Calculated properties

- tetragonal MnNi2(001) slab (space group I4_1/amd, No. 141), 16.2 Å film: DFT (PBEsol) avg. NN distance rNN 2.451 Å, film thickness t from the outermost nuclear positions 14.38 Å, minimum interatomic distance 2.420 Å
- ReO3-type calcium hexafluorozirconate(001) slab, 12.8 Å film: HSE06 hybrid DFT avg. NN distance rNN 2.030 Å, film thickness t from the outermost nuclear positions 12.53 Å, minimum interatomic distance 1.914 Å
- monoclinic HfSbTe4 (space group C2/m, No. 12), 2D sheet, 1 layer: r2SCAN+D3(BJ) avg. NN distance rNN 2.901 Å, thickness between the outermost atoms 3.530 Å, unit-cell edge length a 3.942 Å, lattice parameter b 7.329 Å
- CoCr2Te4, (001) film, about 12 Å thick (on the ordered crystal's own axes), with Se for the outermost Te: DFT (PBEsol) avg. NN distance rNN 2.486 Å, thickness between the outermost atoms 10.39 Å, nearest-neighbor distance between a substituted site and the rest of the film 2.286 Å
- rhombohedral KIBr2(11-20) slab (space group R-3m, No. 166), 7.9 Å film: HSE06 hybrid DFT avg. NN distance rNN 2.850 Å, film thickness t from the outermost nuclear positions 5.240 Å, minimum interatomic distance 2.696 Å
- CrGeO4 (space group I41md), (100) surface, 9.3 Å film: r2SCAN meta-GGA avg. NN distance rNN 1.820 Å, film thickness t from the outermost nuclear positions 8.650 Å, minimum interatomic distance 1.677 Å
- Cs2TaBr6 (space group Fm-3m), (110) surface, 15.1 Å film: r2SCAN meta-GGA avg. NN distance rNN 2.833 Å, film thickness t from the outermost nuclear positions 15.04 Å, minimum interatomic distance 2.539 Å
- LaCoPdP2, (110) thin film, about 8 Å thick ({100} on the underlying tetragonal axes), with Fe for the outermost Co: DFT (PBEsol) avg. NN distance rNN 2.435 Å, thickness between the outermost atoms 6.495 Å, nearest-neighbor distance between a substituted site and the rest of the film 2.222 Å
- monoclinic Co2TeO3Cl2 (space group P2_1/m, No. 11), 2D sheet, 1 layer: r2SCAN+rVV10 avg. NN distance rNN 2.019 Å, thickness between the outermost atoms 8.539 Å, unit-cell edge length a 4.954 Å, lattice parameter b 6.443 Å
- hexagonal Pd6Sn2Si(10-10) slab (space group P-62m, No. 189), 18.0 Å film: r2SCAN meta-GGA avg. NN distance rNN 2.539 Å, film thickness t from the outermost nuclear positions 16.19 Å, minimum interatomic distance 2.401 Å
- rhombohedral ordered Hf0.75Ti0.25S2 (space group R-3m, No. 166), 2D sheet, 1 layer: HSE06+D3 avg. NN distance rNN 2.477 Å, thickness between the outermost atoms 2.909 Å, unit-cell edge length a 7.136 Å
- SrPdSb (space group I41md), (100) surface, 4.5 Å film: r2SCAN meta-GGA avg. NN distance rNN 2.766 Å, film thickness t from the outermost nuclear positions 3.068 Å, minimum interatomic distance 2.589 Å